DFT results

Crystal & Space group & Case & Theory & Remark & Result \\
\hline
4H-SiC & P63mc & interstitial Si, 4H polytype, charge -1, spin 1/2, about C1 symmetry, nucleus: Si with 2 C at 1.84 to 1.87 Å and 4 Si at 2.04 to 2.55 Å, part of the defect, 2.04 Å from the atom with the most spin & DFT-HSE06 & this charge is never the stable one & Voronoi spin population of the atom 0.024 electrons; l = 1 component of the spin population in the atom's PAW sphere 0.009 electrons; d-projected spin magnetization within the atom's PAW sphere 0.002 electrons \\
beta-Si3N4 & P63/m, No. 176 & B on the Si site adjacent to C on the Si site (B(Si)–C(Si)), charge 0, spin 1/2, about C1 symmetry, nucleus: Si with 4 N at 1.72 to 1.73 Å, 1.72 Å from the atom with the most spin, the lower in isotropic coupling's size of 2 such & r2SCAN on HSE06 geometries & - & Voronoi spin population of the atom 0.007 electrons \\
monoclinic Ga2O3 & - & Cu on the Ga site (Cu(Ga)), charge 0, spin 1, on the Ga site with 6 O at a mean 2.00 Å, about Cs symmetry, nucleus: O with 3 Ga at 1.87 to 2.08 Å and 1 Cu at 1.98 Å, 1.98 Å from the atom with the most spin & r2SCAN on HSE06 geometries & - & Voronoi spin population of the atom 0.153 electrons \\
ordered Hf0.5Zr0.5O2 & Pc, No. 7 & O vacancy adjacent to the H interstitial (V(O)–H(i)), polar orthorhombic phase, Hf and Zr in alternate (001) planes, charge -2, spin 1/2, on the O site with 1 Hf and 2 Zr at a mean 2.11 Å, about C1 symmetry, nucleus: Zr with 1 H at 1.99 Å and 6 O at 2.12 to 2.48 Å, with the most spin & r2SCAN on HSE06 geometries & - & Voronoi spin population of the atom 0.354 electrons \\
diamond cubic Si & Fd-3m & Pt on Si's site next to interstitial C, charge +1, spin 1/2, about Cs symmetry, nucleus: Si with 4 Si at 2.32 to 2.36 Å, 3.29 Å from the atom with the most spin, mean of 2 alike & DFT-HSE06 & - & Voronoi spin population of the atom 0.043 electrons; PAW-sphere s spin population of the atom 0.005 electrons; l = 1 component of the spin population in the atom's PAW sphere 0.018 electrons; d-projected spin magnetization within the atom's PAW sphere 0.001 electrons \\
α-quartz SiO2 & P3221 & C on O's site, charge +1, spin 1/2, about C1 symmetry, nucleus: Si with 4 O at 1.59 to 1.64 Å, 4.24 Å from the atom with the most spin & PBEsol on HSE06 geometries & this charge is never the stable one & Voronoi spin population of the atom 0.003 electrons \\
monoclinic HfO2 & P21/c & interstitial Ti, charge +1, spin 1/2, about Ci symmetry, nucleus: Ti with 6 O at 2.02 to 2.52 Å and 2 Hf at 2.51 Å, part of the defect and with the most spin & DD-PBE0 on HSE06 geometries & - & Voronoi spin population of the atom 0.686 electrons \\
rutile SnO2 & - & Mg on the Sn site (Mg(Sn)), charge -1, spin 1/2, about Cs symmetry, nucleus: Sn with 6 O at 2.02 to 2.09 Å, 4.78 Å from the atom with the most spin, mean of 2 alike & r2SCAN on HSE06 geometries & - & Voronoi spin population of the atom 0.000 electrons \\